- strontium pyroantimonate weberite, gap: G0W0: G0W0@r2SCAN calculated least direct gap by G0W0, before the exciton 4.36 eV
- Li3Pd4Cu2 (P-3m1): r2SCAN bulk modulus 105 GPa